Calculated properties

crystal & space group & method & remark & result \\
\hline
LaCu2Al4Si & P4/nmm & r2SCAN & - & DOS at EF 0.21 per eV per atom \\
Ca2Cr(PO4)2·2H2O & P-1 & r2SCAN+U & - & effective density of states in the valence band at room temperature 5e+20 per cm³; valence-band separation Ev1 − Ev2 within the VBM spin channel 0.84 eV; splitting between the highest spin-up and highest spin-down valence states 2.55 eV \\
Zr5Pd & P4/mmm & r2SCAN & - & stiffness matrix element C11 168 GPa; stiffness matrix element C12 61.6 GPa; stiffness matrix element C13 93.7 GPa; stiffness matrix element C33 109 GPa; stiffness matrix element C44 59.8 GPa; stiffness matrix element C66 31.2 GPa \\
Ti3Pt4As4 & I-42m & r2SCAN & - & average electron effective mass 0.81 mₑ \\
Ir2HfAl & P4/mmm & r2SCAN & - & formation enthalpy -1.01 eV per atom \\
CaCuAl4 & Cmcm & r2SCAN & - & shortest Cu–Al bond length 2.40 Å; shortest Al–Al bond length 2.64 Å; shortest Ca–Al bond length 2.98 Å \\
Sr2Ca3Pd2 & C2/m & r2SCAN & - & CIE 1976 lightness 83; a* -1; CIELAB yellow-blue coordinate b* 18; C* (CIELAB color) 18 \\
BiMn2I8 & C2/m & r2SCAN+U+rVV10 & - & barycentre of the filled part of the I 5p band referenced to the valence band edge Ev -1.55 eV \\
KPmTe4 & P4/nbm & r2SCAN+rVV10 shifted to the HSE06 gap & 4f levels left out & computed offset of the absorption onset above the band gap 1.13 eV; direct absorption edge (α = 10 μm⁻¹) 2.04 eV; α_direct at λ = 589 nm 14 per μm; theoretical maximum power conversion efficiency of a 0.5 μm thick solar cell from direct absorption 7.3 % \\
Y2Pd3ZnSi4 & P-4m2 & r2SCAN & - & unscreened Drude plasma frequency ħω_p 5.01 eV; unscreened plasma energy (minimum over polarisation directions) 3.57 eV; position of the lowest plasmon resonance 16.74 eV; total solar absorptance of an opaque surface 43 %; visible light transmittance of a 10 nm film 32 %; width of the hyperbolic frequency range 0.00 eV \\
C5H16N2O10Te2V2 & P-1 & r2SCAN+U+rVV10 & - & mean atoms-in-molecules (AIM) basin volume for N 12.7 Å^3; mean atoms-in-molecules (AIM) basin volume for H 5.2 Å^3; mean atoms-in-molecules (AIM) basin volume for V 7.5 Å^3; mean atoms-in-molecules (AIM) basin volume for C 8.3 Å^3; mean atoms-in-molecules (AIM) basin volume for O 16.4 Å^3; mean atoms-in-molecules (AIM) basin volume for Te 17.1 Å^3 \\
Sc3FePd2 & P4/mmm & r2SCAN & - & real permittivity ε′ at 633 nm -4.6; optical dielectric constant (imaginary part, 633 nm) 11 \\